Computed values

F substituting for O in amorphous Al$_{2}$O$_{3}$ sandwiched between Pt(111) electrodes (mixed Al/Pt site (2 Al, 1 Pt), 2.5 Å from the electrode's outermost plane at interface 1, 9.9×10¹³ cm⁻²) was studied in LAK (remark: one site in one model; run without spin; only its sign was checked against measurements), where its change in electron barrier height, ΔΦ$_{B}$,n (positive = higher EWF) equals -0.17 eV.
An In atom (bonded to 6 O; 3.47 Å from the defect) at interstitial H (charge -1; as H on metal; nearest metals Zn at 1.8 Å, In at 1.8 Å, Ga at 2.3 Å, Zn at 2.6 Å and In at 3.5 Å) in amorphous mixed oxide of indium, gallium and zinc in the atomic proportions 3:1:2 was studied in DFT-r2SCAN (remark: not checked against measurements; a learned potential made the glass; usually not the lowest form at this charge; without the cell's charged background, about 0.2 eV higher per unit of positive charge; with the core hole its sign may differ), where its initial-state In 1s core-level shift (CLS) from the mean In binding energy in the defect-free film equals 0.27 eV and its initial-state In 1s core-level binding energy shift relative to the same atom in the defect-free structure equals 0.08 eV.
Within RPBE on r²SCAN geometries, a substitutional nickel impurity ($\mathrm{Ni_{Mo}}$) in cubic molybdenum (space group Im-3m, No. 229) (remark: not checked against measurements) is found to have a dissolution energy of Ni, referenced to bulk Ni of 0.80 eV.
A zinc dopant on a silicon site ($\mathrm{Zn_{Si}}$) in beta-silicon nitride (space group P6$_{3}$/m, No. 176) (under the most favourable growth conditions for the dopant, Δμ_Zn = -0.19 eV and Δμ_Si = -1.6 eV relative to the elemental phases) was studied in r²SCAN with HSE06 band edges (remark: the defect may not keep this charge in a larger cell; not checked against measurements), where its ΔE$_{f}$(q = +1) with the Fermi energy at the VBM equals 5.20 eV.
Within r²SCAN + T-matrix and Boltzmann transport, a sodium dopant on an aluminum site ($\mathrm{Na_{Al}}$) in cubic aluminum phosphide (charge state -2, free-carrier scattering neglected) (remark: this method missed its lab check on dopants that give free carriers; the defect's scattering is probably a little low) is found to have a number density of defects degrading the 300 K lattice thermal conductivity by 10% of 4.3e+18 per cm³ and a number density of defects degrading the 300 K lattice thermal conductivity by 50% of 7e+19 per cm³.
Within one-shot HSE06 on r²SCAN+rVV10 orbitals and geometries, a free-standing (100) slab of antipolar orthorhombic (Pbca) HfO$_{2}$ with 6 cation layers (indices w.r.t. 10.0×5.2×5.0 Å cell, O swapped for 2 F on both sides, 1× per side per 26 Å²) (remark: this method missed its lab check; the k-mesh can miss a band edge) is found to have an E$_{vac}$ − E$_{VBM}$(bulk) averaged over both surfaces of 9.97 eV.
the gas-phase reaction GeClBr$_{3}$⁻ → GeBr$_{3}$ + Cl⁻ was studied in ωB97M-V//ωB97X-D3(BJ) (remark: not checked against measurements), where its dissociation energy at 0 K equals 2.28 eV.
The complex formed by a substitutional antimony impurity and an interstitial carbon atom ($\mathrm{Sb_{Si}}$–$\mathrm{C_{i}}$) in c-silicon (charge 0, spin 1/2, about Cs symmetry, nucleus: Si with 1 C at 1.80 Å and 3 Si at 2.33 to 2.41 Å, 3.08 Å from the atom with the most spin) was studied in PBEsol on HSE06 geometries, where its spin density integrated over the atom's Voronoi cell equals 0.015 electrons.
SiMe3(NMe2) adsorbed on amorphous Si2N2O with 1.7 NH2, 3.4 OH and 3.4 NH per nm² (coverage 0.85 per nm², intact) was studied in ωB97M-V//r²SCAN+rVV10 (remark: not checked against measurements; one small patch, and a learned potential made the glass; the surface is metastable, as it has a lower form), where its adsorption energy E$_{ads}$ (negative = exothermic) equals -0.83 eV.
Within r²SCAN+rVV10, the reaction pyridine → C5H4N* + H* (by C-H scission) on bare (110) face of tungsten (1.13 nm² surface unit cell) (remark: not checked against measurements) is found to have a reaction energy with the products still adsorbed, referenced to the separated reactants of -3.61 eV.
Within DD-PBE0 on HSE06 geometries, an indium interstitial ($\mathrm{In_{i}}$) in zincblende indium phosphide (charge +2, spin 1/2, about Td symmetry, nucleus: P with 4 In at 2.55 Å, 10.55 Å from the atom with the most spin, mean of 12 alike) (remark: the isotropic part lacks core polarization) is found to have an isotropic ³¹P hyperfine coupling constant of 7.52 MHz and an anisotropic part of the ³¹P hyperfine tensor, (A∥ − a$_{iso}$)/2 of 0.97 MHz.
Within transition-state theory on RPBE//r²SCAN+rVV10, the reaction GeH4(g) → GeH3* + H* (dissociative adsorption) at the two atoms of one dimer (bare Si and bare Si) on clean Si0.5Ge0.5(001)-2×1, strained to the lattice of Si (−2.0%) (2.36 nm² cell) (remark: r2SCAN+rVV10 missed its lab check on barriers; one random arrangement of the alloy) is found to have a log10 of the reaction rate per free site in s⁻¹ from the gas at 1 Torr and 400 °C of -1.0, a log10 of the reaction rate per free site in s⁻¹ from the gas at 1 Torr and 600 °C of -0.1, a log10 of the reaction rate per free site in s⁻¹ from the gas at 1 Torr and 800 °C of 0.6 and a log10 of the reaction rate per free site in s⁻¹ from the gas at 1 Torr and 1000 °C of 1.0.
the aqueous cleavage of the P-O bond of PO(OH)2-OSi(OH)3 (a cluster model of phosphosilicate glass) by F⁻ (extra explicit waters: 3, etchant: 1 M, mechanism: associative) was studied in LC-ωPBE-D3(BJ)/SMD//B3LYP-D4 (remark: this method missed its lab check; the change with temperature is unreliable), where its log10 k (Eyring, per bond, k in s⁻¹, 80 °C, 1 M etchant) equals -4.4.
Within HSE06 ΔSCF, a Si atom (bonded to 1 N at 1.88 Å and 2 C at 2.03 to 2.05 Å; 0.0 Å from the defect's centre; 0.4 Å into the 4H-SiC from the interface) at a Si dangling bond (backed by two C and one N) (charge -1; 0.4 Å into the 4H-SiC from the interface) in a stack of nitrided 4H-SiC(11-20)/SiO$_{2}$ stack (remark: atoms' shifts narrowly missed their lab check; one small model of the interface; the frozen core made Si's shifts 12% too large in test molecules) is found to have a Si 2p core-level shift (CLS) referenced to the same atom in the defect-free cell of -2.10 eV.
the EI fragmentation IrCl2(OH) + e⁻ → [OH]⁺ + IrCl2 + 2e⁻ (gas phase) was studied in PBE0-D3(BJ)//ωB97X-D3(BJ) (remark: not checked against measurements; a ground state's spin is unsure), where its thermochemical threshold at 0 K equals 15.53 eV.
The reaction Hf-O + H2O → Hf-OH + H-O of one molecule with one Hf-O bond in a-HfAl$_{2}$O$_{5}$ (at one 3.89 Å bond picked for a low transition state and for a low product, with the attacked Hf bonded to 6 O, and the leaving O to 1 Al and 2 Hf at angles of 64°, 67° and 134° to the bond) was studied in rev-vdW-DF2 on r²SCAN+rVV10 geometries (remark: the same calculation in r2SCAN+rVV10 missed its lab check on reaction energies; a learned potential made the glass; other bonds change too; the search is unsure in glasses with a metal; the molecule falls apart with next to no barrier; the attacked bond doesn't fully break; counted from a lower form of the glass), where its energy change on reaction, starting from the free gas and the gas-free glass (negative when favoured) equals -1.27 eV.
A silicon dopant on a nitrogen site ($\mathrm{Si_{N}}$) in wurtzite gallium nitride (-1 charge state, C_3v configuration) was studied in DFT-r2SCAN, where its ⟨d(Si–Ga)⟩ over 4 Ga neighbors of the defect Si equals 2.191 Å and its total spin magnetic moment equals 0 Bohr magnetons.
Within DFT-HSE06, interstitial H near the interface of Al2O3 on As-terminated In0.5Ga0.5As(001) (9.2 Å into the In0.5Ga0.5As from interface 1, the upper As-terminated (001) face of In0.5Ga0.5As against Al2O3, bonded to 1 As + 1 In at charge +1, bonded to 1 Ga at charge -1) (remark: one site in one model; one charge is only metastable; this method missed its lab check; includes rebonding) is found to have a vertical charge transition level above the In$_{0.5}$Ga$_{0.5}$As VBM (charge 0 → +1) of 0.76 eV, a lattice relaxation energy following the vertical 0 → +1 transition of 0.37 eV and a ΔQ = (Σ m$_{i}$ ΔR_i²)^½ between charge states +1 and 0 of 9.7 amu^½ Å.
Within DFT-r2SCAN, lithium impurity atoms dissolved in orthorhombic nickel monosilicide (space group Pnma, No. 62) (rich limits from the elemental reference phases or the onset of spontaneous vacancy formation, neglecting secondary compound phases) (remark: not checked against measurements) is found to have an equilibrium interstitial diffusion activation energy Q in the Ni-rich limit, measured from its lowest-energy site of 3.39 eV and an equilibrium interstitial diffusion activation energy Q in the Si-rich limit, measured from its lowest-energy site of 2.45 eV.
an isolated pair of neutral Na and Ag atoms (lowest electronic state found, classical scattering by the repulsive part of the potential, by centre-of-mass energy) was studied in scalar-relativistic PBE0 (remark: not checked against measurements), where its σ$_{MT}$(E = 100 eV) equals 3.52 Å², its σ$_{MT}$(E = 300 eV) equals 2.06 Å², its σ$_{MT}$(E = 1000 eV) equals 1.02 Å² and its σ$_{MT}$(E = 3000 eV) equals 0.481 Å².
Within PBEsol + Boltzmann transport with a constant relaxation time, monoclinic osmium disilicide (space group C2/m, No. 12) (r2SCAN-relaxed structure, b < c < a) (remark: the same calculation in r2SCAN missed its lab check on Hall coefficients for a constant mean free path; it has a gap, or nearly one, in some functional, so may be no metal; a component's sign depends on the scattering that is assumed; so anisotropic that a polycrystal's value can lie far from the mean) is found to have a directionally averaged low-field Hall coefficient R$_{0}$ at T = 295 K of -10.1 ×10⁻¹⁰ m³/C.
Within CCSD(T)//ωB97X-D3(BJ), the gas-phase ion-pair formation e⁻ + GaMeF2 → GaMeF⁺ + F⁻ + e⁻ (remark: not checked against measurements) is found to have a thermochemical threshold at 0 K of 9.55 eV.
An interstitial boron atom ($\mathrm{B_{i}}$) in argutite (germanium dioxide) was studied in DD-RSH-CAM, where its nearest-neighbour distance d$_{NN}$ of B (neighbour: O), charge +3 equals 1.48 Å and its nearest-neighbour distance d$_{NN}$ of B (neighbour: O), charge +1 equals 1.48 Å.
gaseous IrCl3Br⁺ (singlet, cation of: bromotrichloroiridium) was studied in B2GP-PLYP-D3(BJ)//ωB97X-D3(BJ), where its singlet–triplet splitting ΔE$_{ST}$ (triplet minus singlet, no ZPE) equals 0.44 eV.
Ag single atom on free-standing 1L h-BN with a four-atom vacancy cluster (one N plus three neighbours) terminated by 6 H, one per rim atom was studied in RPBE on r²SCAN+rVV10 geometries (remark: the same calculation in r2SCAN+rVV10 missed its lab check), where its adsorption energy at the most stable site, relative to the isolated atom (positive = bound) equals -0.22 eV, its transition-state energy relative to the isolated atom, for passage through the sheet equals 1.63 eV, its energy of the lowest-energy site referenced to the adatom on the pristine sheet equals 0.00 eV and its energy relative to an adatom on the pristine sheet at the transition state for passing through equals 1.41 eV.
one O2 molecule on free-standing pristine hexagonal bilayer SiO2 (in its well within the opening) was studied in HSE06-D3(BJ) on r²SCAN+rVV10 geometries, where its total spin magnetic moment equals 2 Bohr magnetons and its computed zone-center energy gap in a periodic sheet of 84 atoms equals 4.27 eV.
Within ωB97X-D3(BJ), gaseous B(O)Me⁺ (doublet, cation of: methyloxoboron) is found to have a Hirshfeld charge of the boron atom of 0.61 e, a Hirshfeld charge of the oxygen atom of 0.08 e, a q$_{Hirshfeld}$(CH₃) of 0.30 e, a spin population (Hirshfeld) of the boron atom of 0.09, a spin population (Hirshfeld) of the oxygen atom of 0.87 and a spin population on the CH₃ ligand from Hirshfeld analysis of 0.04.
Within RPBE//rev-vdW-DF2, the reaction Ti(CH3)Cl* → Ti(CH3)* + Cl* on Si-terminated C49-TiSi2(021) (axes a < c < b) is found to have a reaction barrier measured from the adsorbed reactant of 0.59 eV.
The model's only Si atom bonded to three O and one H in the amorphous SiO2 in a stack of atomistic model 2 of SiO$_{2}$ on the (111) surface of silicon was studied in PBEsol on HSE06 geometries (remark: atoms' shifts narrowly missed their lab check; one small model of the interface; the frozen core made Si's shifts 12% too large in test molecules; includes this model's interface dipole), where its initial-state Si 2p binding-energy shift (relative to the mean line inside the Si) equals 0.77 eV.
An O atom (bonded to 1 In, 1 Ga and 1 Zn at 1.82 to 2.16 Å) in amorphous mixed oxide of indium, gallium and zinc in the atomic proportions 5:1:3 (pristine, quenched model 1) was studied in LAK on r²SCAN geometries (remark: such values missed their lab check; a learned potential made the glass), where its ¹⁷O quadrupolar coupling constant C_Q equals 5.09 MHz.
interstitially dissolved N at the Σ3 (111)[1-10] symmetric tilt grain boundary in CsCl-type RuAl (1.62 at/nm² of solute) was studied in r²SCAN + Landauer transport (remark: this method missed its lab check on pure metals' clean boundaries; the solute hardly binds there; the solute's site lies off the boundary plane; may not be converged), where its impurity-induced excess boundary resistance (resistance × area) equals -0.18 fΩ m², its specific resistance (resistance × area) equals 1.33 fΩ m², its mean electron reflection probability equals 64.8 % and its specific Landauer conductance (per unit area) equals 0.4885 ×10¹⁵ S/m².
P at the metal/ceramic-type coincidence boundary joining Cu(111) to the Si-terminated (111) face of 3C-SiC (solute occupying the most open Cu site, one per 0.72 nm², surface cells matched 13:9, rotated by 13.9°, SiC strained -1.4% and -1.4%) was studied in DFT-r2SCAN (remark: not checked against measurements; an idealized interface, with no sites tried inside the SiC), where its dopant or impurity segregation energy, bulk Cu substitutional site as zero (negative if trapped) equals -0.13 eV.